When intermetallic TaCoRuSn in F-43m is calculated with r²SCAN, the net spin moment is 0.50 Bohr magnetons per atom.
When Hg3AsSe4Br in P6_3mc is calculated with r2SCAN+rVV10, the Se 4p-band center vs. VBM (occupied states) is -2.42 eV, the Br 4p electron count per atom (filled states) is 5.7 and the Br 4p-band center vs. VBM (occupied states) is -1.73 eV.
We ran r²SCAN on Ca5Si2O8(CO3) in P2_1/c and found that its effective mass of holes in the c direction is 1.4 m₀ and its m_h* (∥ b) is 40 m₀.
When Sc3AuSi3 in C2/m is calculated with r²SCAN, the mean ε2 over 800–2500 nm (interband only, no Drude term) is 33.
When PuGeI6 in C2/m is calculated with r2SCAN+rVV10, the calculated band gap is 0.24 eV.
When SnP2O7 in P-1 is calculated with r²SCAN, the bulk modulus K is 44 GPa.
We ran r²SCAN on La2Ni15Rh2 in R-3m and found that its Fermi-level DOS projected onto La 5d orbitals (per eV per La atom) is 0.26, its Fermi-level DOS projected onto La 4f orbitals (per eV per La atom) is 0.047, its Fermi-level DOS projected onto Ni 3d orbitals (per eV per Ni atom) is 0.89 and its Fermi-level DOS projected onto Rh 4d orbitals (per eV per Rh atom) is 1.23.
We ran r²SCAN on chromium manganese iridium silicide (CrMnIrSi) in F-43m and found that its density of states at the Fermi level with spin-orbit coupling is 0.37 per eV per atom and its cohesive energy with SOC is 4.90 eV per atom.
We ran r²SCAN on barium ruthenium boride (BaRu4B4) in P4_2/n and found that its lightness in the CIE L*a*b* color space is 76, its CIE 1976 a* coordinate is 2, its color parameter b* is 0.00 and its colour coordinate C* (CIELAB) is 2.
When LaNiRhGaSn in P4/nmm is calculated with r²SCAN, the Rh 4d electron count per atom (filled states) is 8.5, the centroid of the occupied Rh 4d PDOS (E_F = 0) is -2.45 eV, the Ga 4s electron count per atom (filled states) is 1.2, the centroid of the occupied Ga 4s PDOS (E_F = 0) is -6.76 eV, the Ga 4p electron count per atom (filled states) is 1.9 and the centroid of the occupied Ga 4p PDOS (E_F = 0) is -3.06 eV.
We ran r²SCAN on magnesium gallium silicide (Mg6GaSi2) in Immm and found that its cell volume per atom is 19.8 A^3/atom.
We ran r²SCAN on LaRh2Cu4 in I4/mmm and found that its logarithmic volume derivative of the magnetic moment is 1.49 and its bulk modulus is 142 GPa.